First-principles data

1. α-cristobalite SiO2(101) with 4.9 single silanols per nm², band of the O-H stretch of weakly hydrogen-bonded OH bonded to Si (2 modes per cell) at the reacting site after the step Ta-O-H* + HfCl4 → Ta-O-HfCl3* + HCl (earlier: TaCl5 binds at O-H and loses Cl as HCl, then H2O replaces the grafted group's Cl with OH, releasing HCl (four times)), 1.6 nm² cell: r2SCAN+rVV10 (remark: the product may have lower forms) average interatomic distance in the bonds that stretch 0.967 angstrom, Cartesian IFC between the bonded atoms in the bond direction 47.4 eV/Å², H···Cl/O hydrogen-bond distance 2.43 angstrom